formula; space group; case; lab value; method; remark; formation energy from the elements [eV/atom]
HgZn2Cd2STe4; P1; P1 order with 56% unlike pairs; -; PET-OMat-S (machine-learned potential); -; -0.43
ZrNb₃Co; R3m, rhombohedral; -; -; DFT-LDA; doubtful: it includes the strain energy of another functional's geometry; 0.07
CaMgO2; Pmmn; -; -; HSE06 hybrid DFT; -; -2.84
Ge₂CuS₃; P3̄m1, trigonal; -; -; WC; -; -0.26
Hf₃B₂; P4/mbm, tetragonal; -; -; HSE06 hybrid DFT; -; -0.44
Cs₂AgSiBr₅Cl; I4mm, tetragonal; -; -; PET-OMAD-S (machine-learned potential); -; -1.18
Hg₂AgSb; Amm2, orthorhombic; -; -; DFT (PBEsol); -; 0.13
ruthenium monosilicide; Pmmn, orthorhombic; -; RuSi (phase not stated): formation enthalpy -67 kJ/mol (298 K); MACE-MPA-0 (machine-learned potential); doubtful: it relaxed to a cell whose proportions differ from the given one's by over 8%; -0.46
Cu5RhPt2; P3m1; -; -; DFT (PBEsol); -; 0.01
Sc₂SeO₅; Aem2, orthorhombic; -; -; HSE06+D3(BJ); -; -2.65
MnNi₂Al₄; R3̄m, rhombohedral; -; -; HSE06 hybrid DFT; doubtful: it includes the strain energy of another functional's geometry; -0.47
ScTe₄; P4/mcc, tetragonal; -; -; HSE06 hybrid DFT; doubtful: it includes the strain energy of another functional's geometry; -0.66
Co₅WSi₄; P4/mmm, tetragonal; -; -; r2SCAN meta-GGA; -; -0.31
LiNi2IO6; R3; -; -; BEEF-vdW; doubtful: it includes the strain energy of another functional's geometry; -0.81
TiNi; P4/nmm; -; TiNi (phase not stated): formation enthalpy -67 kJ/mol (298 K); r²SCAN+rVV10; -; -0.28
KGaPbS₄; I4̄, tetragonal; -; -; SCAN; -; -0.71
stannite-type Cu₂CdSnTe₄; -; -; -; DFT (PBEsol); -; -0.17
Mg₄Zn₂STe₅; P3m1, trigonal; -; -; optB88-vdW; doubtful: it includes the strain energy of another functional's geometry; -0.71
Ta₄V₆SnSi; P3̄m1, trigonal; -; -; MS2; doubtful: it includes the strain energy of another functional's geometry; -0.19
Sc4In3Te; Cmmm; -; -; DFT (PBEsol); -; -0.45
Ba₂SnTe₅; Cm, monoclinic; -; -; AM05; doubtful: it includes the strain energy of another functional's geometry; -0.93
Cd₄SnSiO₈; P3m1, trigonal; -; -; DFT (PBEsol); -; -1.48
TiIrRhAl; I4̄m2, tetragonal; -; -; PET-MAD-S 1.6 (machine-learned potential); -; -1.09
NiAu₈In₅; Amm2, orthorhombic; -; -; r²SCAN+rVV10; doubtful: it includes the strain energy of another functional's geometry; -0.10
TiPt₂SSe₅; P3m1, trigonal; -; -; r²SCAN+D3(BJ); -; -0.73
2H-tantalum ditelluride; -; -; -; r²SCAN+D3(BJ); -; -0.39
TiNb2Mo3; Cmmm; -; -; BEEF-vdW; -; -0.10
NbVS₄; C2/m, monoclinic; -; -; HSE06+D3(BJ); -; -1.22
RuRhCo4; C2/m; -; -; DFT (PBEsol); -; 0.49
HAlS₂; Pmn2₁, orthorhombic; -; -; MACE-MPA-0 (machine-learned potential); doubtful: it includes the strain energy of another functional's geometry; -0.74
Ba₃SrFe₂S₉; P3m1, trigonal; -; -; TM; "not the ground state; doubtful: it includes the strain energy of another functional's geometry"; -1.17
Ti3Ga; I4/mmm; -; -; PET-OMat-S (machine-learned potential); -; -0.32